Calculated properties

r2SCAN meta-GGA predicts that a (10-11) slab of Co2 Sb3 (R-3c) (10.5 Å film) has a density of states within about 0.2 eV of the Fermi energy of 0.810 states/eV per atom.
r²SCAN+D3(BJ)-ATM gives Cu1 Si1 Y1 (P6$_3$/mmc) a density of states within about 0.2 eV of the Fermi energy of 0.412 states/eV per atom.
LDA+SOC gives a (0001) film of Sc3Zr (about 8 Å thick, with Hf for the outermost Sc) a density of states within about 0.2 eV of the Fermi energy of 2.006 states/eV per atom.
MS-PBEl predicts that Ag1 Pd4 Sn1 (C2/m) has a density of states within about 0.2 eV of the Fermi energy of 0.420 states/eV per atom.